Simulation summary

[HSE06] monoclinic ordered TlI0.5Cl0.5 (space group Pm, No. 6) (remark: doubtful: it includes the strain energy of another functional's geometry): ΔH_mix relative to TlI (Cmcm) and TlCl (Cmcm) = 37.11 meV per atom